| Compound | System | Functional | Remark | Core-level O 1s binding energy (from the vacuum level of the adsorbate-free surface, calibrated to one measured line) [eV] | Core-level O 1s binding-energy shift (relative to the substrate's own line) [eV] |
|---|---|---|---|---|---|
| α-cristobalite SiO2(101) with 2.4 OSiMe3 and 2.4 OH per nm² | surface O atom (bonded to H and Si, and to In of the adsorbate; 3.4 Å below the adsorbate-free surface's top heavy atom) beside intact adsorbed InMe3, coverage 0.61 per nm² | PBEsol ΔSCF on r²SCAN+rVV10 geometries | its lab check passed, but had no case like this; one of several forms of this termination | 538.11 | 0.89 |
| monoclinic HfO₂(-111) hydroxylated to 2.3 bridged and 2.3 terminal OH groups/nm² | surface O atom (bonded to 2 Hf, and to C of the adsorbate; 0.9 Å below the adsorbate-free surface's top heavy atom) beside intact adsorbed butanal, coverage 0.76 per nm² | HSE06 ΔSCF on r²SCAN+rVV10 geometries | its lab check passed, but had no case like this; a bond of the surface opens | 536.34 | 1.15 |